Calculated properties

Within LAK with a full core hole on r2SCAN geometries, an O atom (neighbours Zn at 1.91 Å (which has 4 O), Zn at 1.96 Å (5 O), Zn at 1.99 Å (5 O), Zn at 2.07 Å (4 O)) in amorphous InGaZnO₄ (non-defective cell, melt-quench realization 6, spectrum broadened by 1 eV, photon energies calibrated using the experimental ZnO peak) (remark: not checked against measurements; a learned potential made the glass) is found to have a peak cross-section of the O K-edge absorption (1st of 3 peaks) of 1.12 Mb, a peak cross-section of the O K-edge absorption (2nd of 3 peaks) of 0.57 Mb and a peak cross-section of the O K-edge absorption (3rd of 3 peaks) of 0.57 Mb. Within ωB97M-V//r2SCAN+rVV10, SiHMe3 adsorbed on fluorinated monoclinic HfO2(001), with 7.6 bridging F per nm² (intact molecule, surface coverage 0.95 nm^-2) (remark: not checked against measurements; one of several forms of this termination; the surface is metastable, as it has a lower form) is found to have an adsorption energy (negative if bound) of -0.88 eV. MoO2Cl2 adsorbed on a full inhibitor layer of methanesulfonic acid (bound by MeSO3H + OH* → CH3SO3* + H2O; 3.4 per nm²), less one molecule per cell, on non-crystalline SiO₂ with 4.1 surface OH groups per square nanometer (1.45 nm² slab cell, gas phase at 10 Pa) was studied in transition-state theory on ωB97M-V//r2SCAN+rVV10 (remark: not checked against measurements; one patch of a glass that a learned potential made; the slab has a lower form; with estimated vibrations), where its log10 of the equilibrium fractional coverage by the intact molecule, ignoring reactions (400 °C) equals -7.8.